Compound & Space group & Theory & Result \\
\hline
Na3HoSi2O7 & P6_3/m & r²SCAN & electric field gradient Vzz at Si 2.71 ×10²¹ V/m²; silicon electric field gradient (EFG) asymmetry parameter 0.32 \\
CuMoO3F2 & P2_1/m & r²SCAN & bulk modulus 77 GPa \\
V(PO4)Cl & C2/c & r2SCAN+U & minimum phosphorus–oxygen bond distance d_min 1.51 angstrom; minimum vanadium–oxygen bond distance d_min 1.83 angstrom; minimum vanadium–chlorine bond distance d_min 2.38 angstrom \\
Sr2NiPd3Sn4 & P-4m2 & r²SCAN & CIE L* 82; CIELAB red-green coordinate a* 0.00; CIELAB b* (+ yellow, − blue) 10; chroma (C*ab) 10 \\